Computed values

Crystal & System & Theory & Remark & Result \\
\hline
Mn at the Σ5 symmetric tilt grain boundary on the (210) plane with [001] tilt axis in fcc Ir & one solute atom per 0.83 nm² & r2SCAN & not checked against measurements; the fracture surfaces are metastable & surface segregation energy from a substitutional site in bulk Ir, solute at its most stable site on either fracture surface (negative if bound) -0.98 eV \\
Co at the coincidence interface of Ir(111) with O-terminated α-quartz SiO2(0001) & one solute atom per 0.83 nm², matched at 13:4 surface cells, rotated by 13.9°, SiO2 strained by -0.4% and -0.4% & r2SCAN & not checked against measurements; an idealized interface, with no sites tried inside the SiO2; the partner has distorted; the fracture surfaces are metastable; the bare oxygen-rich face may have a lower form & free-surface segregation energy in iridium, solute on the Ir fracture surface, referenced to a bulk substitutional site (negative if bound) -0.38 eV \\
Th at the coincidence interface of Ir(111) with β-Si3N4(0001) & one solute atom per 1.60 nm², matched at 25:3 surface cells, rotated by 30°, Si3N4 strained by 3.2% and 3.2% & r2SCAN & not checked against measurements; an idealized interface, with no sites tried inside the Si3N4; includes a transfer of charge that parted faces wouldn't have & E$_{seg}$,FS (solute, bulk Ir substitutional site to Si$_{3}$N$_{4}$ fracture surface, negative if bound) -3.71 eV \\
Th-doped Ir(111)/bilayer graphene coincidence interface & one solute atom per 0.83 nm², matched at 13:16 surface cells, rotated by 13.9°, graphene strained by -0.5% and -0.5% & r2SCAN+rVV10 & not checked against measurements; an idealized interface, with no sites tried inside the graphene & free-surface segregation energy from a substitutional site in bulk Ir (negative if bound) (solute on the graphene fracture surface) 3.33 eV \\
sulfur at the coincidence-lattice interface of iridium (111) with the titanium-terminated (111) face of TiN & one solute atom per 1.02 nm², matched at 16:13 surface cells, rotated by 13.9°, TiN strained by 0.8% and 0.8% & r2SCAN & not checked against measurements; an idealized interface, with no sites tried inside the TiN; the conductor would break within itself first & E$_{seg}$,FS (solute, bulk Ir substitutional site to TiN fracture surface, negative if bound) -6.30 eV \\
Co at the coincidence heterointerface of Ir(111) on Si-terminated 3C-SiC(111) & one solute atom per 0.77 nm², matched at 4:3 surface cells, rotated by 30°, SiC strained by 1.9% and 1.9% & r2SCAN & not checked against measurements; an idealized interface, with no sites tried inside the SiC; the conductor would break within itself first & free-surface segregation energy in iridium, solute on the Ir fracture surface, referenced to a bulk substitutional site (negative if bound) -0.32 eV \\
S segregant at the Al-terminated Ir(111)/α-Al$_{2}$O$_{3}$(0001) coincidence interface & one solute atom per 0.77 nm², matched at 3:1 surface cells, rotated by 30°, Al2O3 strained by -1.1% and -1.1% & r2SCAN & not checked against measurements; an idealized interface, with no sites tried inside the Al2O3; the cell's two interfaces act on each other across the thin layer & free-surface segregation energy in iridium, solute on the Ir fracture surface, referenced to a bulk substitutional site (negative if bound) -5.02 eV \\